r2SCAN+rVV10 predicts that BuSH adsorbed on diamond(100)-(2×1), with one H on each dimer atom (coverage 0.99 per nm², intact) has a deformation energy of the substrate of 0.00 eV, an E(adsorbate in adsorbed geometry) − E(relaxed free adsorbate) of 0.00 eV, an interaction energy (E_int) of the distorted fragments, adsorbate and surface of -0.45 eV and a nonlocal vdW term of the adsorption energy of -0.35 eV.
r2SCAN+rVV10 gives SO2 adsorbed at the bare (100) facet of TiN (associative (non-dissociative) adsorption at 0.86 nm⁻²) a deformation energy of the substrate of 1.35 eV, an E(adsorbate in adsorbed geometry) − E(relaxed free adsorbate) of 1.25 eV, an interaction energy (E_int) of the distorted fragments, adsorbate and surface of -5.59 eV, a nonlocal vdW term of the adsorption energy of -0.27 eV, a ΔZPE_ads of 0.03 eV and a harmonic wavenumber of the highest-frequency adsorbate mode of 767 cm⁻¹.
r2SCAN+rVV10 gives adsorbed S atom on the bare (110) surface of RuAl (surface concentration 1.00E14 cm-2) a deformation energy of the substrate of 0.16 eV, an interaction energy (E_int) of the distorted fragments, adsorbate and surface of -5.67 eV, a nonlocal vdW term of the adsorption energy of -0.18 eV, a ΔZPE_ads of 0.04 eV and a harmonic wavenumber of the highest-frequency adsorbate mode of 399 cm⁻¹.
r2SCAN+rVV10 predicts that SiHMe3 adsorbed on a free monolayer of WSe2 (associative (non-dissociative) adsorption at 0.66 nm⁻²) has a deformation energy of the substrate of 0.00 eV, an E(adsorbate in adsorbed geometry) − E(relaxed free adsorbate) of 0.00 eV, an interaction energy (E_int) of the distorted fragments, adsorbate and surface of -0.33 eV and a nonlocal vdW term of the adsorption energy of -0.27 eV.
r2SCAN+rVV10 predicts that AlMe3 adsorbed on bare cubic TaN(100), distorted (associative (non-dissociative) adsorption at 0.65 nm⁻²) (remark: the thin slab distorts; the surface is metastable, as it has a lower form) has a deformation energy of the substrate of 0.32 eV, an E(adsorbate in adsorbed geometry) − E(relaxed free adsorbate) of 1.06 eV, an interaction energy (E_int) of the distorted fragments, adsorbate and surface of -3.85 eV and a nonlocal vdW term of the adsorption energy of -0.58 eV.
r2SCAN+rVV10 predicts that Al(NEt2)3 adsorbed on hydroxylated α-Al2O3(0001), with 15.3 bridging OH per nm² (associative (non-dissociative) adsorption at 0.73 nm⁻²) (remark: a bond of the surface opens) has a deformation energy of the substrate of 0.99 eV, an E(adsorbate in adsorbed geometry) − E(relaxed free adsorbate) of 1.60 eV, an interaction energy (E_int) of the distorted fragments, adsorbate and surface of -4.31 eV and a nonlocal vdW term of the adsorption energy of -1.01 eV.
r2SCAN+rVV10 predicts that AlCl3 adsorbed on the clean β-Si3N4(0001) surface (associative (non-dissociative) adsorption at 0.67 nm⁻²) (remark: the surface is metastable, as it has a lower form; at best metastable, as a reacted form is lower in r2SCAN+rVV10) has a deformation energy of the substrate of 0.76 eV, an E(adsorbate in adsorbed geometry) − E(relaxed free adsorbate) of 1.24 eV, an interaction energy (E_int) of the distorted fragments, adsorbate and surface of -6.21 eV, a nonlocal vdW term of the adsorption energy of -0.40 eV, a ΔZPE_ads of 0.05 eV and a harmonic wavenumber of the highest-frequency adsorbate mode of 902 cm⁻¹.
r2SCAN+rVV10 gives HCl on Ir(111) precovered with 0.25 ML O in fcc sites, (2×2) cell (associative (non-dissociative) adsorption at 0.98 nm⁻²) (remark: at best metastable, as a reacted form is lower in r2SCAN+rVV10) a deformation energy of the substrate of 0.07 eV, an E(adsorbate in adsorbed geometry) − E(relaxed free adsorbate) of 0.01 eV, an interaction energy (E_int) of the distorted fragments, adsorbate and surface of -0.71 eV, a nonlocal vdW term of the adsorption energy of -0.23 eV, a ΔZPE_ads of 0.06 eV and a harmonic wavenumber of the highest-frequency adsorbate mode of 2602 cm⁻¹.
r2SCAN+rVV10 predicts that HNMe2 adsorbed on amorphous SiO2 with 2.1 OSiMe3 and 2.1 OH per nm² (associative (non-dissociative) adsorption at 0.69 nm⁻²) (remark: distant slab atoms move, so it may depend on the cell's size; one small patch, and a learned potential made the glass; the surface is metastable, as it has a lower form) has a deformation energy of the substrate of 0.39 eV, an E(adsorbate in adsorbed geometry) − E(relaxed free adsorbate) of 0.01 eV, an interaction energy (E_int) of the distorted fragments, adsorbate and surface of -1.30 eV and a nonlocal vdW term of the adsorption energy of -0.30 eV.
r2SCAN+rVV10 gives HfBr4 adsorbed on Co(0001), with a full layer of H in fcc hollows (coverage 1.19 per nm², intact) a deformation energy of the substrate of 0.00 eV, an E(adsorbate in adsorbed geometry) − E(relaxed free adsorbate) of 0.00 eV, an interaction energy (E_int) of the distorted fragments, adsorbate and surface of -0.54 eV, a nonlocal vdW term of the adsorption energy of -0.45 eV, a ΔZPE_ads of 0.01 eV and a harmonic wavenumber of the highest-frequency adsorbate mode of 277 cm⁻¹.
r2SCAN+rVV10 gives RuCp2 adsorbed on fluorinated wurtzite ZnO(10-10), with 11.9 F per nm² (associative (non-dissociative) adsorption at 0.75 nm⁻²) (remark: the surface is metastable, as it has a lower form; a bond of the surface opens) a deformation energy of the substrate of 1.39 eV, an E(adsorbate in adsorbed geometry) − E(relaxed free adsorbate) of 0.30 eV, an interaction energy (E_int) of the distorted fragments, adsorbate and surface of -3.01 eV and a nonlocal vdW term of the adsorption energy of -0.47 eV.
r2SCAN+rVV10 predicts that SF6 bound to hydroxylated monoclinic HfO2(-111), areal OH densities: terminal 2.3/nm², bridging 2.3/nm² (associative (non-dissociative) adsorption at 0.76 nm⁻²) has a deformation energy of the substrate of 0.01 eV, an E(adsorbate in adsorbed geometry) − E(relaxed free adsorbate) of 0.02 eV, an interaction energy (E_int) of the distorted fragments, adsorbate and surface of -0.48 eV and a nonlocal vdW term of the adsorption energy of -0.29 eV.